Computed values

[r²SCAN + harmonic transition-state theory] Si dangling bond with two Si and one O back bonds near the Si(001)/Al2O3 interface, 0.6 Å into the Si from interface 2, the lower (001) face of Si against Al2O3, total charge 0, reaction: Si-H + H′2 → Si-H′ + HH′ (remark: one path at one site in one model; only H's modes are counted; no tunnelling; the same calculation in HSE06 missed its lab check): forward H/D kinetic isotope effect at 125 °C = 2.7, forward H/D kinetic isotope effect at 400 °C = 2.3, reverse-rate isotope ratio, H over D, at T = 125 °C = 2.9, reverse-rate isotope ratio, H over D, at T = 400 °C = 2.3
[PBEsol at r²SCAN's lattice] hexagonal La2O3, complex of a Hf-on-La substitution and a Si-on-La substitution (HfLa–SiLa), charge +2, at a 4-fold site of O, C1 but nearly Cs symmetry, local vibrational mode: the 2nd highest of 4 found about its light atoms (remark: its lab check passed, but had no case like this): harm. freq. = 809 cm-1
[RPBE//rev-vdW-DF2] reaction of adsorbed cyclo[CH2CHCHCH2CHCHCHCH] with adsorbed O to adsorbed cyclo[CH2CHCHCHCHCHCHCH] and OH on Rh(100): reaction barrier referenced to the separately adsorbed reactants = 1.14 eV
[harmonic transition-state theory on RPBE//rev-vdW-DF2] surface reaction (CH3)2NNH2_ads → N(CH3)2_ads + NH2_ads on Mo(110) with an I precoverage of 5.3 × 10¹⁴ atoms/cm², surface cell area 1.12 nm² (remark: the barrier may be too high, as the path starts above the reactants' lowest state; the layer rearranges into a higher form than its reference, and a lower one may exist; any barrier to entering the layer is left out; may be too fast, as any rise to the separated fragments isn't counted): log10 of the reactive sticking probability at 300 °C, assuming no blocking by the layer = -18.4
[r²SCAN+rVV10] α-quartz SiO2(0001) with 9.7 F per nm², etch step (*O)SiF3 + Cl2(g) → *OCl + SiClF3(g) (Cl2 breaking the last Si-O back bond; once the site has reacted with 1 HF), 1.44 nm² cell: silicon-chlorine distance in the transition-state geometry, for the bond that forms = 3.23 Å, oxygen-chlorine distance in the transition-state geometry, for the bond that forms = 2.09 Å, r‡(Cl-Cl), bond cleaved in the reaction = 2.15 Å, r(Si-O) at the TS, bond broken = 2.61 Å, lower-bound estimate of the imaginary harmonic frequency at the transition state = 42 cm-1
[DFT (r2SCAN)] a-In-Ga-O (cation ratio In:Ga = 2:1), Ga atom (with a share of the trapped electrons; neighbours O at 1.96, 2.00, 2.02 and 2.02 Å; nearest metal In at 2.77 Å; 1.91 Å from the defect) at an O vacancy holding one H (charge -1; as H on metal; the missing O was bonded to 1 In and 2 Ga; nearest metals In at 1.7 Å, Ga at 1.9 Å, Ga at 2.4 Å, In at 3.2 Å and Ga at 3.4 Å) (remark: a learned potential made the glass; it may ionize in a larger cell; metals trap two of the electrons, and in HSE06 such forms are almost never as stable as charge +1): sphere-projected s population difference for the same atom (defective minus defect-free) = 0.10
[HISS] interstitial O near the interface of monoclinic HfO2(001) on amorphous SiO2, 0.1 Å into the amorphous SiO2 from interface 2, bonded to 2 Si at charge 0, bonded to 2 Si at charge -2, Fermi level at the VBM of monoclinic HfO2, against O2 molecules (remark: one site in one model; the defect moves or rebonds away from this site; not checked against measurements): formation energy, charge state 0 = 1.68 eV
[r²SCAN on HSE06 geometries] wurtzite AlN (P63mc), Ir on Al's site, charge -2, spin 1, about C3v symmetry, nucleus: Al with 4 N at 1.84 to 1.92 Å, 2.76 Å from the atom with the most spin, mean of 3 alike: ²⁷Al quadrupolar coupling constant = -4.48 MHz, atomic spin population (Voronoi partitioning) = 0.017 electrons
[LAK on r²SCAN geometries] amorphous Ga-Zn oxide (Ga:Zn = 1:1), O atom (bonded to 1 Ga and 3 Zn; 3.08 Å from the defect) at interstitial H (charge +1; as a hydroxyl; nearest metals Zn at 2.4 Å, Zn at 2.4 Å, Zn at 2.4 Å, Zn at 2.7 Å and Ga at 2.7 Å) (remark: such values missed their lab check; a learned potential made the glass; the sign means little, as η is near 1): electric quadrupole coupling constant C_Q of the O-17 nucleus = -2.79 MHz
[r²SCAN+rVV10] single aluminum atom on the (110) face of vanadium (remark: this method missed its lab check on barriers; the slab's magnetism may be an artefact): E_d (hopping, easiest direction) = 0.109 eV
[DFT (r2SCAN)] am-Ga2O3, Ga atom (bonded to 4 O; 1.55 Å from the defect) at an O vacancy (charge +2; the missing O was bonded to 3 Ga; nearest metals Ga at 1.6 Å, Ga at 2.0 Å, Ga at 2.1 Å, Ga at 3.6 Å and Ga at 3.6 Å) (remark: not checked against measurements; a learned potential made the glass; includes a lasting rearrangement of the glass; without the cell's charged background, about 0.2 eV higher per unit of positive charge; with the core hole its sign may differ): initial-state Ga 1s core-level binding energy shift relative to the Ga average in the defect-free film = -0.01 eV, Ga 1s binding energy shift in the initial-state approximation, relative to the same atom without the defect = 0.27 eV
[DFT (r2SCAN)] NbC (Fm-3m), interstitial N, under 1 bar of N2, if no compound forms (remark: not checked against measurements; the defect's cell may have distorted, which slightly raises its energy): log₁₀ solubility of N (N/host atomic ratio) at 100 °C = -53.1, log₁₀ solubility of N (N/host atomic ratio) at 400 °C = -30.8, log₁₀ solubility of N (N/host atomic ratio) at 800 °C = -20.4
[HSE06 on r²SCAN geometries] amorphous In-Ga-Zn oxide (In:Ga:Zn = 3:2:1), O atom (of a hydroxyl; neighbours Ga at 1.96 Å (which has 5 O), In at 2.21 Å (5 O), In at 2.46 Å (6 O); H at 0.974 Å; 0.97 Å from the defect) at an O vacancy holding two H (charge +2; as one H on metal and a hydroxyl; the missing O was bonded to 2 In and 2 Ga; nearest metals Ga at 1.7 Å, In at 2.3 Å, In at 2.4 Å, Ga at 2.6 Å and In at 3.5 Å) (remark: such values missed their lab check; a learned potential made the glass; the sign means little, as η is near 1): electric quadrupole coupling constant C_Q of the O-17 nucleus = -5.94 MHz, EFG tensor asymmetry = 0.91
[r²SCAN+rVV10] amorphous Si2N2O with 1.7 NH2, 3.4 OH and 3.4 NH per nm², etch step (*NH)(*O)SiF2 + HF(g) + H2O(g) → (*NH)SiF3 + *OH + H2O(g) (HF breaking the Si-O back bond, with H2O as the proton's relay; once the site has reacted with 1 HF), at the Si that starts bonded to F at 1.58, F at 1.60, O at 1.62 and N at 1.68 Å, whose 1.62 Å bond breaks, 1.18 nm² cell (remark: this method missed its lab check on barriers; a higher saddle may lie on the way; a lower path may exist; its edge-sharing tetrahedra may be unusually reactive; one patch of a glass that a learned potential made; one site of one small amorphous model; the saddle covers only a later part of the step; the saddle covers only part of the step; the surface is metastable, as it has a lower form): reverse barrier height measured from the adsorbed product state = 2.23 eV
[LAK on r²SCAN geometries] amorphous Ga-Zn oxide (Ga:Zn = 1:2), Zn atom (bonded to 5 O; 4.00 Å from the defect) at an O vacancy (charge 0; the missing O was bonded to 1 Ga and 2 Zn; nearest metals Zn at 1.3 Å, Ga at 1.6 Å, Zn at 2.2 Å, Zn at 3.4 Å and Ga at 3.4 Å) (remark: such values missed their lab check; a learned potential made the glass): ⁶⁷Zn C_Q = -20.3 MHz
[rev-vdW-DF2] amorphous HfO2 surface carrying 6.7 × 10¹⁴ OH/cm², band of the O-H stretch of hydrogen-bonded OH bonded to two Hf (the higher in wavenumber of 2 such; one mode per cell) at the reacting site after the step O-H* + MoO2Cl2 → O-MoO2Cl* + HCl, cell area 1.2 nm² (remark: such values missed their lab check in r2SCAN+rVV10; one small patch, and a learned potential made the glass; the product may have lower forms): harm. freq. = 3450 cm-1
[ωB97M-V//ωB97X-D3(BJ)] formation of RhH(SiH3)2(PF3)3 from RhH(PF3)3 and Si2H6 by gas-phase oxidative addition (remark: this method missed its lab check on activation energies): activation enthalpy at 298 K relative to the separated reactants on the singlet surface = -2.2 kJ/mol
[rev-vdW-DF2//r²SCAN+rVV10] rutile SnO2(110) fluorinated to a coverage of 9.3 F atoms/nm², reaction Sn(SCH3)4* → Sn vacancy + Sn(SCH3)4(g) at a top Sn atom (originally bonded to 5 O and 1 F), 1.29 nm² surface cell (remark: not checked against measurements; a state may be metastable; sensitive to the slab's thickness): etch product desorption energy = 2.15 eV
[PBEsol + Kubo-Greenwood] structurally amorphous Co2Si, liquid-quenched, ferromagnetic initialisation, clamped nuclei (remark: this method missed its lab check on glasses; a learned potential made the glass): ρ_0↑ with ↑ parallel to the starting moments = 270 μΩ-cm, ρ_res of the spin channel opposite to the starting moments alone = 370 μΩ-cm
[DFT (r2SCAN)] RhAl (Pm-3m), under (110)[1-11] shear, all other stress components relaxed: length of the most stretched Rh–Rh bond at 0% shear strain = 2.976 Å, length of the most stretched Rh–Rh bond at 1.4% shear strain = 2.995 Å, length of the most stretched Rh–Rh bond at 3.5% shear strain = 3.027 Å, length of the most stretched Rh–Rh bond at 7% shear strain = 3.096 Å, length of the most stretched Rh–Rh bond at 10.5% shear strain = 3.166 Å, length of the most stretched Rh–Rh bond at 14% shear strain = 3.232 Å
[r²SCAN+rVV10] OH/H-terminated Si(100)-(2×1) (one of each per dimer, all OH on the same side of the dimer row), reaction O-H* + O-SiH3* → (O)2SiH2* + H2 (later ligand exchange; following O-H* + SiH3(NiPr2) → O-SiH3* + HNiPr2; the grafted Si is bonded to one O of the surface), 1.18 nm² supercell (remark: may be largely strain): product bond length r(Si–O) for the newly formed bond = 1.65 Å
[DFT (r2SCAN)] ZrSi2 (Cmcm), Cl at an interstitial site (Cl_i), most stable configuration, Cl on the site of a displaced Si atom, 2 Zr and 7 Si neighboring Cl, host Si left off lattice positions: Bader charge on Cl = -0.80 e, V_Bader(Cl) = 17.6 Å^3
[LDA on r²SCAN+rVV10 geometries] freestanding (110)-oriented rutile GeO2 (P42/mnm) film 6 cation layers thick, 2×1 cell, bare, 1 Si_Ge per 36 Å² cell, dopants in the second cation layer (remark: not checked against measurements): solution energy (taking up α-cristobalite and giving off rutile GeO2) = 0.220 eV per Si, Δ(E_vac,near − E_vac,far) on doping (faces near to and far from the dopants) = 0.06 eV
[ωB97M-V/SMD//B3LYP-D4 with 12 explicit outer waters and a learned potential's vibrations] aqueous conversion of [Bi(NO3)(OH)(H2O)5]⁺ (pentagonal bipyramidal, singlet, ligand bound by 1 O) to [Bi(NO3)(OH)(H2O)4]⁺ (pentagonal pyramidal, singlet, ligand bound by 1 O), balanced by liquid water; ligand, in any protonation state: nitrate (remark: not checked against measurements; unsure by about 10 kJ/mol; a species may have a lower form): standard ΔG at 25 °C = 3.0 kJ/mol